Simulation summary

Within r2SCAN meta-GGA, the Ge_C defect in MgLa₂MnC (space group P4/mmm) (substituted fraction x = 1/6) is found to have a N(E) within ~0.4 eV of EF of 0.682 states/eV per atom, a spin polarisation near the Fermi level of 2.53 %, a net spin magnetization integrated over the cell of 13.48 Bohr magnetons and a maximum atom-resolved spin moment of 3.216 Bohr magnetons.